Computed values

## HoAsSe in Pnma, #62
r²SCAN+rVV10 results
formation energy: -1.70 eV per atom